Computed values

Q: What does r2SCAN give for Sr2Cu6P3 (P-62m)?
A: The formation energy from the elements is -0.51 eV/atom.

Task: estimate the r2SCAN result for Ni4Rh4Ga (I4/mmm).
Answer: formation energy from the elements -0.10 eV/atom

Task: estimate the r2SCAN result for IrAlSi (Pmn21).
Answer: formation energy from the elements -0.73 eV/atom

Q: What does r2SCAN+rVV10 give for Li2USn3Se6 (C2/m)?
A: The formation energy from the elements is -0.93 eV/atom.

In the lab, Mn(NH3)2Cl2 (Cmmm) shows a formation enthalpy of -175.9 kcal/mol (298 K).
Task: estimate the r2SCAN+U+rVV10 result for Mn(NH3)2Cl2 (C2/m).
Answer: formation energy from the elements -0.80 eV/atom

Task: estimate the r2SCAN result for Sc3Ru2Sn (P4/mmm).
Answer: formation energy from the elements -0.66 eV/atom

In experiments on MgCl2·4H2O (Pbcn), the formation enthalpy is -1893 kJ/mol for MgCl2(H2O)4 (single crystal).
Task: estimate the r2SCAN+rVV10 result for MgCl2·4H2O (Pbcn).
Answer: formation energy from the elements -1.35 eV/atom

Q: What does r2SCAN+rVV10 give for TaVW2S8 (Pmm2)?
A: The formation energy from the elements is -1.00 eV/atom.

Task: estimate the r2SCAN result for Ni2Rh4Cu3 (C2/m).
Answer: formation energy from the elements 0.07 eV/atom

Task: estimate the r2SCAN+rVV10 result for PbMgSn2Br8 (P2/m).
Answer: formation energy from the elements -1.04 eV/atom

Task: estimate the r2SCAN result for In5Sn4Bi (P4/mmm).
Answer: formation energy from the elements 0.11 eV/atom

Q: What does r2SCAN+rVV10 give for KAg2ScCl6 (R3)?
A: The formation energy from the elements is -1.72 eV/atom.

Q: What does r2SCAN+U give for Cr3(PO4)2 (P-1)?
A: The formation energy from the elements is -2.29 eV/atom.

Task: estimate the r2SCAN+rVV10 result for La6SnS5 (C2/m).
Answer: formation energy from the elements -2.18 eV/atom

Q: What does r2SCAN+rVV10 give for PtH2Cl6 (C2/c)?
A: The formation energy from the elements is -0.62 eV/atom.

Q: What does r2SCAN give for KTlBe2F8 (C2/m)?
A: The formation energy from the elements is -2.92 eV/atom.

Task: estimate the r2SCAN+U result for Cs2BaU2O7 (I4/mmm).
Answer: formation energy from the elements -3.17 eV/atom

Task: estimate the r2SCAN result for ScNiBN (P4/nmm).
Answer: formation energy from the elements -1.22 eV/atom

Q: What does r2SCAN give for TlHgScF6 (P312)?
A: The formation energy from the elements is -2.82 eV/atom.

Q: What does r2SCAN give for Ca2Pt3Al4Si (P-4m2)?
A: The formation energy from the elements is -0.92 eV/atom.

Q: What does r2SCAN give for ScZrGa4 (Immm)?
A: The formation energy from the elements is -0.58 eV/atom.

As measured, LuN (Fm-3m) has a formation enthalpy of -339 kJ/mol (rock salt).
Task: estimate the r2SCAN result for NaCl-type LuN.
Answer: formation energy from the elements -2.07 eV/atom

Task: estimate the r2SCAN result for Fe4NiPt4 (I4/mmm).
Answer: formation energy from the elements -0.23 eV/atom

Q: What does r2SCAN give for Ta8Ru (I4/mmm)?
A: The formation energy from the elements is -0.15 eV/atom.